Simulation summary

* Nb2 O3 Se1 (P3m1): DFT (LDA) (remark: doubtful: it includes the strain energy of another functional's geometry) formation energy per atom -2.12 eV/atom
* Ca1 F2 I2 Sn1, 2D form: DFT-r2SCAN calculated bandgap 2.70 eV